Computed values

ZrGe2SiO8 (Immm)
functional: rigid-ion Morse (force field)
energy relative to the Cmm2 order: 2.033 meV/atom